Computed values

## AsPd5Tl (space group #123)
PBEsol results
lowest zone-centre optic mode frequency (negative when imaginary): 83.76 cm⁻¹